## hydrogenated amorphous silicon carbon nitride (SiCN:H) with 39 at.% H (model composition Si36N22C28H54), reaction Si-CH3 + H2 → Si-H + CH4 of one molecule with one Si-CH3 bond, at one 1.87 Å Si–C linkage selected for a low-energy saddle point, target Si bonded to 2 N and 2 C, leaving C to 3 H and 1 Si, with Si–C–X angles of 109°, 110° and 114°
transition-state theory on r2SCAN+rVV10 results
remark: not checked against measurements; the glass is a bond-switching model; other bonds change too; no tunnelling or back reaction
log10 of the pre-exponential factor in s⁻¹ at 25 °C, including the zero-point contribution: 10.3
log10(k/s⁻¹) at 400 °C, with the molecule already next to the bond: -9.7
log10(r/s⁻¹) for the per-bond rate r at 400 °C and an equilibrium gas pressure of 1 bar: -13.1
log10 of the pre-exponential factor in s⁻¹ at 400 °C, including the zero-point contribution: 10.1
log10(k/s⁻¹) at 900 °C, with the molecule already next to the bond: -1.4
log10(r/s⁻¹) for the per-bond rate r at 900 °C and an equilibrium gas pressure of 1 bar: -4.8